DFT results

LDA predicts that a neutral Ge-on-Si antisite in Sn2GeSi in P63mc (32-atom cell, from the pure elements) (remark: doubtful: it includes the strain energy of another functional's geometry) has a formation energy of -0.3 eV. HSE06 predicts that neutral V_{S} (site 4 of 4) in Ag2SbAlS4 in P1, No. 1 (32-atom cell, from the pure elements) (remark: doubtful: it includes the strain energy of another functional's geometry) has a formation energy of 1.2 eV.